Computed values

InBrF₂(010) surface [Cc, No. 9] | r2SCAN+rVV10 | ionization potential (semilocal DFT): 8.60 eV | EA (semi-local DFT): 6.35 eV
La₂NiHfO₆(010) surface [P2₁/c, No. 14], against: GaAs | r2SCAN+U (remark: about 1.1 eV less on a face of like energy) | ionization potential (semilocal DFT): 5.91 eV | EA (semi-local DFT): 1.60 eV
SrTh(BO₃)₂(110) surface [Pmc2₁, No. 26], against: GaN | r²SCAN (remark: about 1.0 eV more on a face of like energy) | ionization potential (semilocal DFT): 5.14 eV | EA (semi-local DFT): -0.15 eV
Ba₂MgO₂F₂(001) surface [I4/mmm, No. 139] | r²SCAN | ionization potential (semilocal DFT): 3.17 eV | EA (semi-local DFT): -0.65 eV
Sb₂O₃(SO₄)₂(0001) surface [R32, No. 155] | r2SCAN+rVV10 | ionization potential (semilocal DFT): 9.66 eV | EA (semi-local DFT): 6.61 eV
NaAcTe₂(0001) surface [R-3m, No. 166] | r2SCAN+rVV10 (remark: about 0.9 eV more on a face of like energy) | ionization potential (semilocal DFT): 4.08 eV | EA (semi-local DFT): 2.14 eV
Mg3WN4 [Pnma], (100) surface | r2SCAN+rVV10 | ionization potential (semilocal DFT): 5.11 eV | EA (semi-local DFT): 1.41 eV
Cs₂AgScF₆(110) surface [Fm-3m, No. 225], against: InP | r2SCAN+rVV10 (remark: about 1.6 eV less on a face of like energy) | ionization potential (semilocal DFT): 6.30 eV | EA (semi-local DFT): 2.09 eV
Cs₂LiSiSe(001) surface [P-42m, No. 111] | r2SCAN+rVV10 | ionization potential (semilocal DFT): 1.57 eV | EA (semi-local DFT): -0.17 eV
BeNiF6 [R-3], (0001) surface | r2SCAN+rVV10 (remark: a learned potential puts a cut that couldn't be used 0.18 J/m² lower) | ionization potential (semilocal DFT): 10.75 eV | EA (semi-local DFT): 9.02 eV
NiMo₂O₇(001) surface [P-1, No. 2] | r2SCAN+U+rVV10 | ionization potential (semilocal DFT): 8.51 eV | EA (semi-local DFT): 5.84 eV
BaSrO₂(10-14) surface [R-3m, No. 166] | r2SCAN+rVV10 | ionization potential (semilocal DFT): 3.64 eV | EA (semi-local DFT): 0.69 eV
Li₂ZnSiS₄(010) surface [Pmn2₁, No. 31], atoms: as cut | r2SCAN+rVV10 | ionization potential (semilocal DFT): 5.25 eV | EA (semi-local DFT): 1.84 eV
Ca2LuTaO6 [Pc], (010) surface, against: GaAs | r²SCAN | ionization potential (semilocal DFT): 6.41 eV | EA (semi-local DFT): 1.44 eV
LiBiIn₄Al₄F₃₀(11-1) surface [P-1, No. 2] | r2SCAN+rVV10 (remark: about 0.4 eV more on a face of like energy) | ionization potential (semilocal DFT): 10.13 eV | EA (semi-local DFT): 7.57 eV
SrHf(BO3)2 [R-3c], (10-14) surface | r2SCAN+rVV10 | ionization potential (semilocal DFT): 7.78 eV | EA (semi-local DFT): 1.82 eV